DFT results

| Formula | Case | Method | Remark | Result |
|---|---|---|---|---|
| O adsorbed on clean Cu(110), coverage 16.7 nm⁻² | reaction O(g) → O(surface), 0.72 nm² cell | r²SCAN+rVV10 | this method missed its lab check; a rebuilt layer, which a real surface needn't reach; r2SCAN+rVV10's magnetism here may be an artefact | cumulative average reaction energy up to this coverage, starting from zero -4.47 eV |
| hydroxylated monoclinic HfO2 (001) slab, 7.6 bridging OH per nm², 7.6 OH per nm² replaced by F | reaction OH(surface) + HF(g) → F(surface) + H2O(g), 1.05 nm² cell | r²SCAN+rVV10 | not checked against measurements | cumulative average reaction energy up to this coverage, starting from zero -0.37 eV; incremental reaction energy, averaged from 5.7 per nm² up to this coverage -0.36 eV |